Computed values

Task: estimate the SOGGA result for MgCdZn2Se3S [#8] (remark: doubtful: it includes the strain energy of another functional's geometry).
Answer: energy of mixing from MgCdZn2S4 and MgCdZn2Se4 in the R3m structure -6.549 meV/atom